First-principles data

[HSE06] LiOH·H₂O (Ama2): calculated band gap Eg = 6.7 eV
[r2SCAN+rVV10] CsAgHfSe₂S (P2₁/m): calculated band gap Eg = 0.8 eV